First-principles data

Crystal & Symmetry & Case & Theory & Remark & ΔE_f [eV atom⁻¹] & lab value \\
\hline
WReP4 & Cm & - & MACE-MPA-0 (machine-learned potential) & - & -0.3 & - \\
W3NbSSe7 & P3m1 & - & PET-OMat-S (machine-learned potential) & doubtful: it includes the strain energy of another functional's geometry & -0.6 & - \\
Pb3P2As4I4 & P3m1 & - & PBE & - & 0.1 & - \\
RuNiCuAl3 & P4mm & - & PBEsol & - & -0.5 & - \\
PbSiCSn & P3m1 & - & PBE & - & 0.5 & - \\
TaNbTiN3 & P-62c & - & LDA & doubtful: it includes the strain energy of another functional's geometry & -1.7 & - \\
Hf3TiO8 & Pmm2 & - & SevenNet-0 (machine-learned potential) & - & -3.4 & - \\
ZrNiGe2Si2 & F222 & - & PBE & - & -0.1 & - \\
TiMoCo6 & P-6m2 & - & optB86b-vdW & - & -0.2 & - \\
InGa7P8 & P3m1 & - & PW91 & doubtful: it includes the strain energy of another functional's geometry & -0.3 & - \\
ZnAu2Sb2 & I4/mmm & - & PBE & - & 0.2 & - \\
ZnTiWO6 & Cm & - & LDA & - & -2.6 & - \\
6H-SiC & P63mc & started as P63mc (form 2) & PBEsol & - & -0.3 & formation enthalpy = -65.2 kJ/mol, or -0.338 eV/atom (6H, 298 K) \\
Al3Ta2N3O4 & I-4m2 & - & r2SCAN & - & -1.5 & - \\
HfGeTe4 & Cmc2_1 & - & r2SCAN & - & -0.5 & - \\
InGaAsSb & Cm & - & WC & doubtful: it includes the strain energy of another functional's geometry & -0.1 & - \\